Calculated properties

Within transition-state theory on rev-vdW-DF2//r2SCAN+rVV10, the reaction Bi(CH3)3(g) → Bi(CH3)2* + CH3* (dissociative adsorption) at the two atoms of one dimer (bare As and bare As) on clean GaAs(001)-c(4×4)β (the dimer is the middle one of its block, 1.28 nm² cell) (remark: r2SCAN+rVV10 missed its lab check on barriers) is found to have a log10 of the reaction rate per free site in s⁻¹ from the gas at 1 Torr and 400 °C of -9.1, a log10 of the reaction rate per free site in s⁻¹ from the gas at 1 Torr and 550 °C of -7.0, a log10 of the reaction rate per free site in s⁻¹ from the gas at 1 Torr and 700 °C of -5.5, a base-10 logarithm of the rate constant (s⁻¹) at 400 °C, with the adsorbed state as the initial state of -0.1, a base-10 logarithm of the rate constant (s⁻¹) at 550 °C, with the adsorbed state as the initial state of 2.3 and a base-10 logarithm of the rate constant (s⁻¹) at 700 °C, with the adsorbed state as the initial state of 4.0.
Within LAK on r2SCAN geometries, an O atom (bonded to 2 In and 1 Ga; 2.72 Å from the defect) at interstitial H (charge -1; as H on metal; nearest metals Ga at 1.6 Å, In at 2.1 Å, In at 2.6 Å, In at 3.2 Å and In at 3.5 Å) in amorphous In-Ga-O with In:Ga = 2:1 (remark: such values missed their lab check; a learned potential made the glass; usually not the lowest form at this charge) is found to have a ¹⁷O quadrupole coupling C_Q (eQV_zz/h) of 4.74 MHz.
An ordered monolayer of the phosphonic acid C18H39O3P (R-PO(OH)2 → RPO3* + H2, R = octadecyl) on bare Al(111) surface (coverage 4.15 molecules nm⁻², 2 per surface cell) was studied in rev-vdW-DF2 (remark: this kind of calculation missed its lab check; such tilts were far too large), where its tail tilt ⟨θ⟩ from the surface normal equals 43.5 °.
Within ωB97M-V/SMD//B3LYP-D4 with no outer waters, [Pd(C3H4N2)2(H2O)2]²⁺ dissolved in water (square planar, singlet, ligand bound by 2 ring N, protonated at ring N ×2; ligand, in any protonation state: imidazole) is found to have a Wiberg bond index between Pd and the ring N of the ligand of 0.47, a lowest Wiberg index between palladium and an aqua ligand of 0.24 and a highest WBI among the Pd–H2O bonds of 0.25.
The recoil ejection of WF from the surface of initially bare W(110), then modified (added F: 1.2 per nm²) (kick along the outward normal to the group WF as a whole with ligands that it shared with its neighbours, which has 10 W-W and 1 F-W bonds to the surface and whose W lies 1.62 Å below the highest atom, 0.85 nm² cell at 0 K, one trajectory after a recoil of 11.43 eV) was studied in r2SCAN molecular dynamics, where its atomic-sphere magnetic moment of the WF group at t = 16.26 fs equals 0.00 μ_B, its atomic-sphere magnetic moment of the WF group at t = 33.6 fs equals 0.00 μ_B, its atomic-sphere magnetic moment of the WF group at t = 51.79 fs equals 0.00 μ_B, its atomic-sphere magnetic moment of the WF group at t = 72.48 fs equals 2.55 μ_B, its atomic-sphere magnetic moment of the WF group at t = 98.46 fs equals 2.97 μ_B and its atomic-sphere magnetic moment of the WF group at t = 131.09 fs equals 3.54 μ_B.
praseodymium-doped ZrO2 in the polar Pca2_1 phase, Pr on 12.5% of cation sites with compensating V_O on 3.12% of O sites (zero external stress, random alloy modelled by one Zr28Pr4O62 SQS) was studied in r2SCAN+rVV10 (remark: not checked against measurements; the polar phase is strongly distorted), where its bulk modulus (Voigt–Reuss–Hill average) equals 197 GPa and its isotropic aggregate shear modulus, (G_V + G_R)/2 equals 85 GPa.
Within HSE06 ΔSCF on r2SCAN+rVV10 geometries, a surface N atom (bonded to 2 Si, and to Mg of the adsorbate; 0.3 Å below the adsorbate-free surface's top heavy atom; one of 2 alike) beside reacted MgCp2 (split into C5H5Mg (on N and Si) and C5H5 (on Si)) on bare β-Si3N4(0001) (coverage 0.67 per nm²) (remark: its lab check passed, but had no case like this; the surface is metastable, as it has a lower form; other products may be lower) is found to have a N 1s core-level binding energy (CLBE, from the surface's pre-adsorption vacuum level, aligned to one measured peak) of 401.52 eV and a nitrogen 1s core-electron binding energy shift (ΔCEBE) from the same level in the substrate of -1.13 eV.
The reaction O-AlMeCl* + H2O → O-AlCl(OH)* + CH4 (co-reactant's ligand exchange; following O-H* + AlMe2Cl → O-AlMeCl* + CH4; the grafted Al is bonded to one O and one OH of the surface) on amorphous HfO2 with 6.7 OH per nm² (1.19 nm² cell) was studied in HSE06-D3(BJ)//r2SCAN+rVV10 (remark: not checked against measurements; one patch of a glass that a learned potential made), where its E(pre-reaction complex) − E(surface) − E(gas-phase reactant) equals -0.75 eV, its ΔE_rxn (separated reactants → separated products) equals -1.65 eV, its reaction energy from isolated reactants to adsorbed products (before desorption) equals -2.00 eV and its ΔE_des (gaseous product) equals 0.35 eV.
Within r2SCAN ΔSCF, Hf on Ga's site next to N on O's site in beta-Ga2O3 (C2/m) (charge 0, on the O site with 4 Ga at 1.87 to 2.07 Å and the Ga site with 6 O at 1.94 to 2.07 Å, atom: Ga with 5 O at 1.93 to 2.26 Å and 1 N at 1.95 Å, 1.9 Å from the defect) (remark: such values missed their lab check, which had only other elements) is found to have a Ga 2p BE shift referenced to the same crystallographic site in the pristine host of -0.31 eV, a Ga 2p core-level binding energy shift relative to the average over Ga sites in the perfect crystal of -0.36 eV, an initial-state term of ΔE_B(Ga 2p) (defective minus perfect crystal, same site) of -0.18 eV and a screening contribution to the Ga 2p binding-energy shift with respect to the corresponding site in the pristine crystal of -0.13 eV.
Within ωB97M-V//ωB97X-D3(BJ), the gas-phase ligand exchange MoO2(acac)2 + SiH2Cl2 → MoO2(acac)Cl + SiH2ClOC(CH3)(CHC(CH3)(O)) (acac: acetylacetonate) is found to have an Eckart-barrier tunneling enhancement factor at the highest saddle point at 100 °C of 1, an Eckart-barrier tunneling enhancement factor at the highest saddle point at 200 °C of 1, an Eckart-barrier tunneling enhancement factor at the highest saddle point at 300 °C of 1 and an Eckart-barrier tunneling enhancement factor at the highest saddle point at 400 °C of 1.
The reaction O-SnBr3* + NH3 → O-SnBr2(NH2)* + HBr (co-reactant's ligand exchange; following O-H* + SnBr4 → O-SnBr3* + HBr; the grafted Sn is bonded to one O of the surface) on α-cristobalite SiO2(101) slab with 4.9 single Si–OH groups per square nanometer of surface (calculated in a cell of 1.63 square nanometers) was studied in transition-state theory on HSE06-D3(BJ)//r2SCAN+rVV10 with a CCSD(T) cluster correction (remark: r2SCAN+rVV10 missed its lab check on barriers; the products lie above the transition state), where its log10 of the reaction rate per free site (s⁻¹) from the gas phase at 1 Torr and 200 °C equals -2.4, its log10 of the reaction rate per free site (s⁻¹) from the gas phase at 1 Torr and 300 °C equals -1.8, its log10 of the reaction rate per free site (s⁻¹) from the gas phase at 1 Torr and 400 °C equals -1.4, its log_10 k(100 °C) for barrier crossing by the adsorbed reactant (k in s⁻¹) equals -6.1, its log_10 k(200 °C) for barrier crossing by the adsorbed reactant (k in s⁻¹) equals -2.2 and its log_10 k(300 °C) for barrier crossing by the adsorbed reactant (k in s⁻¹) equals 0.4.
The reaction Si-N + HBr → Si-Br + H-N of one molecule with one Si-N bond in a-SiOCN containing 11 at.% H (Si40O40N18C10H14 cell) (local environment of one typical 1.78 Å bond: 1 O, 2 N and 1 C around the attacked Si, 3 Si around the departing N, with angles of 109° and 126° to the bond at the latter) was studied in r2SCAN+rVV10 (remark: the glass is a bond-switching model), where its zero-point contribution to the precursor-state energy (referenced to the gas-phase molecule and pristine glass) equals 0.03 eV.
Within HSE06 on r2SCAN geometries, an In atom (bonded to 5 O; to 6 O without the defect; 2.54 Å from the defect) at an O vacancy holding one H (charge -1; as H on metal; the missing O was bonded to 1 In, 2 Ga and 1 Zn; nearest metals Zn at 1.6 Å, Ga at 2.0 Å, Ga at 2.1 Å, In at 2.5 Å and Ga at 2.9 Å) in amorphous In-Ga-Zn oxide (In:Ga:Zn = 2:3:1) (remark: such values missed their lab check, which had only other elements; a learned potential made the glass; it may ionize in a larger cell; metals trap two of the electrons, and in HSE06 such forms are almost never as stable as charge +1) is found to have a ¹¹⁵In NQCC (C_Q) of 126 MHz.
A free-standing 0.46 nm diameter [100] nanowire of columbium (Im-3m, No. 229) (3-atom repeat unit, axial transport at 300 K) was studied in PBEsol on rescaled r2SCAN geometries (remark: not checked against measurements; functionals differ widely on its moments), where its ballistic conductance at -0.2 eV relative to the Fermi level equals 3.95 G₀, its ballistic conductance at -0.1 eV relative to the Fermi level equals 3.99 G₀, its ballistic conductance at +0.1 eV relative to the Fermi level equals 2.93 G₀ and its ballistic conductance at +0.2 eV relative to the Fermi level equals 2.38 G₀.
Within HSE, the N–N complex (N_O–N_O) in magnesium monoxide (global-minimum configuration found for each charge state) (remark: the supercell may bias an open shell's anisotropy; not checked against measurements) is found to have a (+3/+2) charge transition level above the VBM at -1.5% hydrostatic volume change of 1.237 eV, a (+3/+2) charge transition level above the VBM at +1.5% hydrostatic volume change of 1.467 eV, a (+3/+2) transition level above the valence band maximum under -2% biaxial (001) in-plane strain, for the lowest-energy orientation of 1.070 eV, a (+3/+2) transition level above the valence band maximum under +2% biaxial (001) in-plane strain, for the lowest-energy orientation of 1.467 eV, a (+3/+2) charge transition level above the VBM at -1% strain under uniaxial stress along [110], most favorable defect orientation of 1.209 eV and a (+3/+2) charge transition level above the VBM at +1% strain under uniaxial stress along [110], most favorable defect orientation of 1.279 eV.
Within r²SCAN, the 11 non-hydroxyl O atoms (those within 4 Å of the defect) at interstitial H (charge -1; as a hydroxyl; nearest metals Zn at 2.4 Å, In at 2.6 Å, In at 2.7 Å, Ga at 2.9 Å and Zn at 2.9 Å) in amorphous In-Ga-Zn oxide (In:Ga:Zn = 1:1:2) (remark: not checked against measurements; a learned potential made the glass; it may ionize in a larger cell; metals trap two of the electrons, and in HSE06 such forms are almost never as stable as charge +1; includes a lasting rearrangement of the glass; without the cell's charged background, about 0.2 eV higher per unit of positive charge) is found to have an average initial-state O 1s core-level binding energy shift relative to the same atoms in the defect-free structure of 0.09 eV.
Within r²SCAN, amorphous Ru80P20 with one added Ge atom (geometry-optimized from the largest cavities, site average) (remark: not checked against measurements; a learned potential made the glass; other atoms move most in some hops) is found to have a saddle-point solution energy of the lowest-barrier hop vs. bulk Ge of 1.36 eV.
Within ωB97M-V//r2SCAN+rVV10, the reaction GeH4(g) → GeH3* + H* (dissociative adsorption; GeH3 goes to the N atom and H to the Ga atom) at two top atoms that face each other across a trough (bare Ga and bare N) on bare GaN(10-10) surface (cell cross-section 1.32 nm² parallel to the surface) (remark: r2SCAN+rVV10 missed its lab check on barriers) is found to have an E_a (relative to the adsorbed state) of 0.39 eV, an apparent activation energy (TS relative to the separated reactants) of -0.08 eV and a reverse barrier height E_b,rev of 1.36 eV.
Within PBEsol on rescaled r2SCAN geometries, a free-standing 0.5 nm thick (100) film of Al2Sc (Fd-3m, No. 227) (5-layer slab, Al-terminated on both sides) (remark: this method missed its lab check on elements' work functions) is found to have a work function Φ of 4.33 eV.
A Zn atom (bonded to 4 O; 2.75 Å from the defect) at an O vacancy (charge +2; the missing O was bonded to 2 In and 2 Zn; nearest metals In at 2.1 Å, Zn at 2.4 Å, In at 2.5 Å, Zn at 2.7 Å and Zn at 2.9 Å) in amorphous In-Ga-Zn oxide (In:Ga:Zn = 5:1:3) was studied in LAK on r2SCAN geometries (remark: such values missed their lab check; a learned potential made the glass; includes a lasting rearrangement of the glass), where its ⁶⁷Zn quadrupole coupling constant (C_Q) equals 29.8 MHz.
Within RPBE on rescaled rev-vdW-DF2 geometries, outward H transport at the C49-TiSi2(021) surface terminated by Si (axes a < c < b, the most weakly bound atom of an adsorbed layer of 9.8 H atoms/nm² (8 per cell), with the others left on the surface, from its most stable site 2.37 to 4.73 Å deep to that up to 2.37 Å deep) (remark: not checked against measurements; the real surface would probably be partly covered by its own adatoms; metastable, as a structure with another adatom moved lies lower; a lower minimum on the inner side makes the barrier from there higher; the saddle leads to a state with another adatom moved) is found to have an overall energy barrier without zero-point correction of 0.02 eV.
An In atom (in C2H6In; bonded to 2 C, and to 3 Cu of the surface) of the adsorbed product of the step InMe3 → InMe2* + Me* on clean Cu(111) surface (adsorption density 1.14 nm⁻²) was studied in r2SCAN on r2SCAN+rVV10 geometries (remark: the product may have lower forms), where its initial-state Bader charge of In (no core hole) equals 0.90 e, its q_Bader(In) with the core hole (hole charge included) equals 0.94 e and its number of electrons gained by the adsorbate on core-hole formation from Bader analysis, which overestimates the charge transfer equals 0.93.
An In atom (bonded to 6 O; 3.92 Å from the defect) at an O vacancy holding one H (charge -1; as H on metal; the missing O was bonded to 2 In and 1 Ga; nearest metals In at 1.6 Å, Ga at 1.8 Å, In at 2.5 Å, Ga at 3.1 Å and Ga at 3.3 Å) in amorphous In-Ga oxide (In:Ga = 1:2) was studied in r²SCAN (remark: such values missed their lab check, which had only other elements; a learned potential made the glass; metals trap two of the electrons, and in HSE06 such forms are almost never as stable as charge +1), where its ¹¹⁵In NQCC (C_Q) equals -157 MHz and its quadrupolar asymmetry parameter η_Q equals 0.75.
An O atom (of a hydroxyl; neighbours Ga at 1.92 Å (which has 4 O), Ga at 1.94 Å (5 O); H at 0.990 Å; 0.99 Å from the defect) at interstitial H (charge +1; as a hydroxyl; nearest metals Ga at 2.4 Å, Ga at 2.4 Å, Ga at 2.6 Å, Ga at 2.9 Å and Ga at 2.9 Å) in amorphous Ga-Zn oxide (Ga:Zn = 2:1) (1 eV broadening, energy scale calibrated to ZnO's measured peak) was studied in r2SCAN with half a core hole (remark: not checked against measurements; a learned potential made the glass; includes a lasting rearrangement of the glass), where its X-ray absorption cross section at the single peak of the oxygen K edge equals 1.74 Mb.
monoclinic Ga2O3 (β phase, C2/m) with a substitutional S density of 6.3×10²⁰/cm³ (1.11% of the O lattice sites) (periodic neutral dopants, site beside 3 Ga (1 of them tetrahedral), r2SCAN lattice of the undoped material, SOC not included) was studied in TASK on r2SCAN geometries (remark: not checked against measurements), where its conduction band velocity normalized to the undoped band's at the level one electron per dopant would reach (corrected for the dopant array's band folding) equals 1, its conduction-band unfolding weight at the nominal Fermi energy for one electron per impurity equals 98 %, its projection of the conduction band onto S atoms at the Fermi energy for one electron per dopant atom equals 0.7 % and its conduction-band character from the original atom on the dopant site before substitution, at the one-electron-per-dopant Fermi level equals 0.5 %.
*MoF6 → *MoF5 + *F on Mo(110) predosed with aluminum to 14.3 atoms nm⁻² (1.12 nm² of surface per periodic cell) was studied in RPBE//rev-vdW-DF2 (remark: the saddle is mainly another motion than the bond's breaking; the clean surface's value is doubtful; it binds differently on the clean surface), where its change in transition-state energy from the clean surface, with both energies relative to the gas equals -1.11 eV.
Within ωB97M-V//ωB97X-D3(BJ), the homogeneous gas reaction in which RuOF4 and SiCl4 swap ligands to yield RuOClF3 and SiCl3F is found to have an Eckart-barrier tunneling enhancement factor at the highest saddle point at 100 °C of 1, an Eckart-barrier tunneling enhancement factor at the highest saddle point at 200 °C of 1, an Eckart-barrier tunneling enhancement factor at the highest saddle point at 300 °C of 1 and an Eckart-barrier tunneling enhancement factor at the highest saddle point at 400 °C of 1.
Within HSE, the Nb–Ga complex (Nb_Zr–Ga_Zr) in baddeleyite (zirconium oxide) (charge -1, spin 1/2, about C1 symmetry, nucleus: O with 1 Nb at 2.13 Å and 3 Zr at 2.16 to 2.28 Å, 2.13 Å from the atom with the most spin) is found to have a ¹⁷O HFC principal value A_ii (lowest in magnitude) of 2.93 MHz, an intermediate-magnitude principal value of the ¹⁷O hyperfine tensor of 4.33 MHz, a ¹⁷O principal hyperfine coupling constant (largest in magnitude) of -4.46 MHz and a core spin-polarisation contribution to A_iso(¹⁷O) of 0.58 MHz.
A Ga atom (neighbours O at 1.83, 1.84, 1.85 and 1.85 Å; nearest metal Zn at 2.90 Å; 2.33 Å from the defect) at an O vacancy (charge +2; the missing O was bonded to 1 In, 2 Ga and 1 Zn; nearest metals In at 2.0 Å, Ga at 2.3 Å, Zn at 2.4 Å, Ga at 2.4 Å and In at 2.7 Å) in amorphous mixed oxide of indium, gallium and zinc in the atomic proportions 1:3:2 was studied in HSE06 on r2SCAN geometries (remark: such values missed their lab check; a learned potential made the glass; includes a lasting rearrangement of the glass; the sign means little, as η is near 1), where its ⁷¹Ga NMR quadrupolar coupling parameter C_Q equals -7.7 MHz and its quadrupolar asymmetry parameter η_Q equals 0.97.
Within optB88-vdW//rev-vdW-DF2, adsorbed SiH4 on Ru(10-15) with preadsorbed Si at 5.9 atoms/nm² (1.35 nm² of surface per periodic cell) (remark: the same calculation in rev-vdW-DF2 missed its lab check on clean surfaces; it may split as it lands) is found to have an adsorbate binding energy (negative = attractive) of -1.74 eV.
Within harmonic transition-state theory on optB88-vdW//rev-vdW-DF2, the decomposition of (CH3)3CNH2* to CH3C(CH2)(CH3)NH2* + H* over Ir(111) in the presence of coadsorbed cyclopentadienyl (Cp) at 1.9 nm⁻² (1.61 nm² of surface per periodic cell) (remark: the same calculation in rev-vdW-DF2 missed its lab check on clean surfaces' barriers; the layer has a lower arrangement that the search missed; may be too fast, as any rise to the separated fragments isn't counted) is found to have a log10(k_f/s⁻¹) at 200 °C of 2.8, a log10(k_f/s⁻¹) at 300 °C of 4.5 and a log10(k_f/s⁻¹) at 400 °C of 5.6.
Substitutional Rh on the Sn site (Rh_Sn) in tetragonal rutile tin(IV) oxide (spin-polarized, total moment 1 μB at charge state 0 and 0 μB at charge state -1) was studied in r²SCAN (remark: such values missed their lab check), where its emission FWHM at 0 K for hole capture in charge state -1 equals 0.47 eV.